Sr$_{2}$OS [R-3m, rhombohedral] | DFT (PBE) | ρ: 4.144 g/cm3 | mean nearest-neighbor separation: 2.764 Å | unit-cell parameter a: 3.965 Å | lattice constant c: 19.72 Å | average S-site bond length (6 nearest neighbors): 2.941 Å
In$_{2}$GaAlS$_{6}$ [R3, rhombohedral] | DFT (PBE) | ρ: 4.215 g/cm3 | mean nearest-neighbor separation: 2.462 Å | unit-cell parameter a: 6.384 Å | lattice constant c: 17.37 Å | average S-site bond length (4 nearest neighbors): 2.566 Å
Zn$_{2}$SSe [P3m1, trigonal], ordered P3m1 structure with 25% unlike-atom pairs | DFT (PBE) | ρ: 4.591 g/cm3 | mean nearest-neighbor separation: 2.399 Å | unit-cell parameter a: 3.951 Å | lattice constant c: 25.88 Å
PdCo2Pt3Ni2 [P4mm] | DFT (PBEsol) | ρ: 14.94 g/cm3 | mean nearest-neighbor separation: 2.605 Å | unit-cell parameter a: 2.663 Å | lattice constant c: 14.53 Å | average Pd-site bond length (12 nearest neighbors): 2.629 Å